Computed values

compound & system & theory & remark & result \\
\hline
α-cristobalite SiO2(101) with 4.9 single silanols per nm² & band of the Si-O stretch of O bonded to Si and Ta (mixed with the motion of the slab's own bonds; one mode per cell) at the reacting site before the step Ta-O-H* + HfCl4 → Ta-O-HfCl3* + HCl (earlier: TaCl5 binds at O-H and loses Cl as HCl, then H2O replaces the grafted group's Cl with OH, releasing HCl (four times)), 1.6 nm² cell & rev-vdW-DF2 & - & bond length averaged over the stretching bonds 1.619 Å \\
amorphous Si$_{3}$N$_{4}$ with 4.3 NH$_{2}$/nm² and 4.3 NH/nm² & band of the antisymmetric N-H stretch of weakly hydrogen-bonded NH2 bonded to Si (one mode per cell) at the reacting site after the step N-H* + SiMe3(NMe2) → N-SiMe3* + HNMe2, in-plane cell area of 1.2 nm² & r2SCAN+rVV10 & one small patch, and a learned potential made the glass; the product may have lower forms & bond length averaged over the stretching bonds 1.016 Å; bond-projected interatomic force constant in Cartesian coordinates 40.3 eV/Å² \\